Simulation summary

Calculations on Mg2SiGeP2As2 [C2] (C2 order with 50% unlike pairs) with GGA-PBEsol yield a configurational energy relative to the ordered C2 structure containing 67% unlike pairs of 1.080 meV/atom.